First-principles data

MoMg₂O₄Br₂ (space group Amm2, orthorhombic) was studied in PBE, where its enthalpy of formation equals -2.0 eV/atom. Within r2SCAN, MnNa₂H₂O (space group R3m, rhombohedral) is found to have an enthalpy of formation of -0.8 eV/atom. Within r2SCAN+rVV10, CdHgP₂S₆ (space group P3̄1c, trigonal) is found to have an enthalpy of formation of -0.4 eV/atom. Pb₂CdSr₃ (space group P3̄m1, trigonal) was studied in r2SCAN, where its enthalpy of formation equals -0.6 eV/atom.